Simulation summary

Crystal & Symmetry & Theory & Remark & one-third of the trace of the high-frequency dielectric tensor & Mean long-wavelength refractive index \\
\hline
Ca3PbGe2O8 & C2 & r²SCAN & - & 3.620 & 1.903 \\
CsRbSnBr6 & F-43m & GGA-PBEsol & doubtful & 3.647 & 1.910 \\